formula, space group, system, functional, remark, result
Ba2CuO2F2, I4/mmm, "neutral Ba vacancy, 35-atom cell, from the pure elements", SevenNet-l3i5 (machine-learned potential), -, energy of formation 6.1 eV
B2 CoAl, Pm-3m, "Ge substituting for Al, 1 in 16", r2SCAN, -, lattice constant a 2.824 angstrom; average distance from the impurity site to the 8 nearest atoms 2.425 angstrom; relative change in mean atomic volume 0.121 %
Sc6InN7, I4/mmm, "C substituting for N (site 3 of 4), 14.3% C", CAM-B3LYP, "doubtful: the moment doesn't fit the electron count, so bands are partly filled on this k-mesh", computed HOMO-LUMO energy gap ΔE_HL 0.000 eV; net spin magnetization integrated over the cell 0.750 μ_B; highest spin magnetic moment among all atomic sites 0.222 μ_B
TaNb8, I4/mmm, -, r2SCAN, -, lattice constant a 9.914 angstrom; cell length c 3.299 angstrom; D_calc 9.466 g/cm3; mean NN distance 2.855 angstrom; minimum interatomic distance 2.851 angstrom
Ni5Ge(010) surface, Cmmm, t_film = 10.4 Å, HISS, -, computed band gap 0.0 eV
Sc4BiAs2, P21/m, "substitutional Sb impurity at the Bi site (Sb(Bi)), on 1 of 4 sublattice sites", PBEsol, -, energy of substitution -0.5 eV
NaCl-type strontia, -, "substitutional Ag impurity at the Sr site (Ag(Sr)), on 1 of 16 sublattice sites", PBEsol, doubtful, net spin magnetization integrated over the cell 0.998 μ_B; highest spin magnetic moment among all atomic sites 0.236 μ_B
ZrTiTe4, P2/m, "Fe substituting for Ti, 1 in 4", r2SCAN+rVV10, -, energy of substitution 2.8 eV
Cs2RbInI4, P2/m, "S substituting for I (next to 3 Cs, 1 In and 2 Rb), 1 in 16", r2SCAN, -, energy of substitution 1.6 eV
In4GaP5, I-4m2, -, PBEsol, -, "elastic constant C13 54.40 GPa; elastic constant C33 101.4 GPa; elastic constant C44 45.86 GPa; Poisson's ratio ν_H in the Hill approximation 0.285; hardness (Vickers, empirical estimate) 5.281 GPa; longitudinal wave velocity of the polycrystalline aggregate 4.986 km s⁻¹"
OsSbTe, P21/c, "neutral Te-on-Sb antisite (Te(Sb)), calculated in a cell of 36 atoms", PBEsol, -, computed widest DOS gap near the Fermi level E_F 0.829 eV; computed HOMO-LUMO energy gap ΔE_HL 0.000 eV
Mg5Au4Ge(101) surface, P4/mmm, t_film = 9.5 Å, r2SCAN, -, mean NN distance 2.766 angstrom; vertical distance between the film's topmost and bottommost nuclei 9.077 angstrom; minimum interatomic distance 2.712 angstrom
InGaAs2, Pmm2, "P substituting for As (next to 3 Ga and 1 In), 1 in 12", r2SCAN, -, lattice constant a 4.142 angstrom; unit-cell parameter b 12.53 angstrom; cell length c 5.845 angstrom; average distance from the impurity site to the 4 nearest atoms 2.455 angstrom; relative change in mean atomic volume -0.939 %
NbTi5O12, C2/m, "neutral O vacancy (site 4 of 5), 36-atom cell", r2SCAN, -, "avg. 1NN radial relaxation around the defect (+ outward, − inward) 0.343 angstrom; maximum atomic displacement in the host lattice 0.406 angstrom"
Hf2NbWC4(010) surface, C2/m, t_film = 4.7 Å, TASK, -, WF 3.1 eV
Zn3Se2Te, Cc, -, HSE06, -, computed widest DOS gap near the Fermi level E_F 2.148 eV; computed HOMO-LUMO energy gap ΔE_HL 2.148 eV
Ca2PtPd(110) surface, Fm-3m, t_film = 4.9 Å, PBEsol, -, mean density of states in a window of roughly ±0.2 eV centred on E_F 0.420 states/eV per atom
Al4CO4, Cmc21, -, r2SCAN+D3(BJ), -, computed widest DOS gap near the Fermi level E_F 4.369 eV; computed HOMO-LUMO energy gap ΔE_HL 4.369 eV
HfZrMoRh, F-43m, "substitutional Ag impurity at the Rh site (Ag(Rh)), on 1 of 8 sublattice sites", r2SCAN, -, energy of substitution 1.7 eV
Sb3O4Cl, P2/c, "neutral missing O atom (v(O)) (2-fold site), 32-atom supercell, referenced to the pure elements", PBEsol, -, energy of formation 3.3 eV
PtAgCu3, I4mm, "neutral Pt vacancy, 45-atom cell, from the pure elements", PET-OMAD-S (machine-learned potential), -, energy of formation 1.5 eV
Ni5Ga4Al(110) surface, P4/mmm, t_film = 4.1 Å, HSEsol, -, mean density of states in a window of roughly ±0.2 eV centred on E_F 0.499 states/eV per atom
CsKAgSb, Ama2, "neutral K vacancy, 32-atom cell", DD-r2SCANH, doubtful, net spin magnetization integrated over the cell 1 μ_B
SrBi2O6(11-20) surface, P-31m, t_film = 5.6 Å, PET-MAD-S 1.6+D3(BJ) (machine-learned potential), -, surface formation energy 1.2 J m-2
FeCuTi4Si4, Cm, -, SG4, doubtful: it includes the strain energy of another functional's geometry, mixing enthalpy with respect to C2/m FeTi2Si2 and C2/m CuTi2Si2 23.36 meV per atom
SrLaAgSTe2(010) surface, Cmcm, t_film = 7.2 Å, BEEF-vdW, -, E_vac − E_CBM 3.5 eV
In4GaP3Sb2, I-4m2, "neutral Sb-on-P antisite (Sb(P)) (next to 4 In), calculated in a cell of 30 atoms", PBEsol, -, computed HOMO-LUMO energy gap ΔE_HL 0.000 eV
SnZrS3(010) surface, Pnma, t_film = 3.7 Å, HSE06, -, E_vac − E_CBM 3.9 eV
Sc3VO7, C2221, "substitutional Mo impurity at the vanadium site (Mo(V)), on 1 of 4 sublattice sites", r2SCAN, -, net spin magnetization integrated over the cell 1 μ_B; highest spin magnetic moment among all atomic sites 0.435 μ_B
In6AlP5Sb2, P1, "substitutional Ge impurity at the Sb site (Ge(Sb)) (site 1 of 2), on 1 of 4 sublattice sites", PBEsol, doubtful, net spin magnetization integrated over the cell 0.222 μ_B; highest spin magnetic moment among all atomic sites 0.051 μ_B
CsICl6(11-20) surface, R-3m, t_film = 5.0 Å, HSEsol, -, computed band gap 3.0 eV
ScSe2, -, "(001) film, about 10 Å thick, with S for the outermost Se", HSEsol, -, computed band gap 1.9 eV